Simulation summary

C2 Zr3 in R-3m, rhombohedral, (01-15) surface; r2SCAN; surface energy 1.87 J/m²
O6 Pd1 Sr1 Te1 in P312, trigonal, (0001) surface; r2SCAN; surface energy 0.99 J/m²
K2HgGeTe4 in I-42m, (110) surface; r2SCAN (remark: perhaps lowered by a distortion); surface energy 0.51 J/m²
S1 Se2 Te1 Zn4 in I-42m, tetragonal, (102) surface; r2SCAN; surface energy 0.40 J/m²
O3 Sr1 Zr1 in Cmcm, orthorhombic, (100) surface; r2SCAN; surface energy 1.25 J/m²
Sc3Cu3Sb4 in I-43d, (100) surface; r2SCAN (remark: may be polar); surface energy 0.87 J/m²
Na2 O7 Se2 in P-1, triclinic, (110) surface; r²SCAN+rVV10; surface energy 0.33 J/m²
C2 Se1 U2 in P-3m1, trigonal, (01-11) surface; r²SCAN+rVV10; surface energy 1.27 J/m²
Au1 Cu2 in P-3m1, trigonal, (0001) surface; r2SCAN; surface energy 1.11 J/m²
Ge1 Si1 Te3 in C2/c, monoclinic, (001) surface; r²SCAN+rVV10; surface energy 0.11 J/m²
Ir3 Mg2 Zr1 in Cmmm, orthorhombic, (110) surface; r2SCAN; surface energy 2.23 J/m²
double perovskite Ba2MgWO6 in Fm-3m, cubic, (111) surface; r²SCAN+rVV10; surface energy 1.46 J/m²